Simulation summary

According to DFT (r2SCAN), the (110) surface of Ca2Ni3O8 (space group C2/m) (10.0 Å film) has a surface energy per unit area of 1.24 J/m².
At the hybrid DFT (HSE06) level, the (101̄0) surface of hexagonal TiPo (space group P6₃/mmc) (12.9 Å slab) (remark: doubtful: it includes the strain energy of another functional's geometry) shows a surface energy per unit area of -0.25 J/m².
At the rev-vdW-DF2 level, the (100) surface of SrNiGe3 (space group I4mm) (6.5 Å film) (remark: doubtful: it includes the strain energy of another functional's geometry) shows a surface energy per unit area of 0.94 J/m².
At the DFT (r2SCAN) level, the (100) surface of Ni7Al (space group I4/mmm) (3.5 Å film) shows a surface energy per unit area of 2.47 J/m².
According to DFT (PBEsol), the (100) surface of orthorhombic TaNbNi (space group Fddd) (7.5 Å slab) has a surface energy per unit area of 2.68 J/m².
At the SevenNet-l3i5 (machine-learned potential) level, the (11-20) surface of Ti2TaMo3 (space group P3m1) (4.5 Å film) shows a surface energy per unit area of 1.89 J/m².
According to DFT (PBEsol), the (001) surface of VO₂(R) (4.2 Å slab) has a surface energy per unit area of 1.65 J/m².
At the HSE12s level, the (110) surface of tetragonal Co₅CuGa₄ (space group P4/mmm) (4.0 Å slab) (remark: doubtful: it includes the strain energy of another functional's geometry) shows a surface energy per unit area of 0.52 J/m².
At the SOGGA level, the (110) surface of orthorhombic IrSi (9.8 Å slab) (remark: doubtful: it includes the strain energy of another functional's geometry) shows a surface energy per unit area of 2.49 J/m².
At the r2SCAN+rVV10 level, the (010) surface of orthorhombic VCr (space group Cmmm) (8.3 Å slab) (remark: doubtful: it includes the strain energy of another functional's geometry) shows a surface energy per unit area of 3.24 J/m².
According to mBEEF, the (11-20) surface of Hf6AlN (space group R-3) (8.3 Å film) (remark: doubtful: it includes the strain energy of another functional's geometry) has a surface energy per unit area of 2.01 J/m².
At the hybrid DFT (HSE06) level, the (110) surface of cubic Y₂ZnAl (space group Fm3̄m) (7.5 Å slab) (remark: doubtful: it includes the strain energy of another functional's geometry) shows a surface energy per unit area of 1.19 J/m².
At the DFT (r2SCAN) level, the (100) surface of monoclinic Cd₂Zn₃SSe₄ (space group C2) (18.2 Å slab) shows a surface energy per unit area of 0.76 J/m².
At the PET-OMat-S (machine-learned potential) level, the (110) surface of RuCoCu2 (space group P4/mmm) (3.5 Å film) shows a surface energy per unit area of 1.90 J/m².
At the DFT (r2SCAN) level, the (110) surface of cubic RhNiAl₂ (space group Fm3̄m) (12.4 Å slab) shows a surface energy per unit area of 1.66 J/m².
According to DFT (r2SCAN), the (101̄0) surface of rhombohedral Cd₂HgO₃ (space group R3̄m) (5.9 Å slab) has a surface energy per unit area of 0.77 J/m².
At the PET-OMat-S (machine-learned potential) level, the (100) surface of Sc4TiN4 (space group I4/m) (7.0 Å film) shows a surface energy per unit area of 1.69 J/m².
According to hybrid DFT (HSE06), the (100) surface of orthorhombic HfPdGa₂ (space group Pnma) (13.0 Å slab) (remark: doubtful: it includes the strain energy of another functional's geometry) has a surface energy per unit area of 1.88 J/m².
At the DFT (PBEsol) level, the (010) surface of monoclinic Y₅HfN₆ (space group C2/m) (5.1 Å slab) shows a surface energy per unit area of 2.46 J/m².
According to r2SCAN+rVV10, the (100) surface of Ir2Co (space group C2/m) (18.6 Å film) (remark: doubtful: it includes the strain energy of another functional's geometry) has a surface energy per unit area of 3.42 J/m².
At the PET-OMat-S (machine-learned potential) level, the (010) surface of monoclinic BaCaFeN₂ (space group C2/m) (9.9 Å slab) (remark: not the ground state) shows a surface energy per unit area of 0.49 J/m².
At the DFT (LDA) level, the (110) surface of tetragonal Ni₄Si (space group I4/m) (15.3 Å slab) (remark: doubtful: it includes the strain energy of another functional's geometry) shows a surface energy per unit area of 2.92 J/m².
At the DFT (LDA) level, the (100) surface of TlSe-type InGaTe₂ (space group I4/mcm) (8.3 Å slab) (remark: doubtful: it includes the strain energy of another functional's geometry) shows a surface energy per unit area of 0.26 J/m².
At the hybrid DFT (HSE06) level, the (100) surface of In4AlAsSb4 (space group Imm2) (9.0 Å film) shows a surface energy per unit area of 0.46 J/m².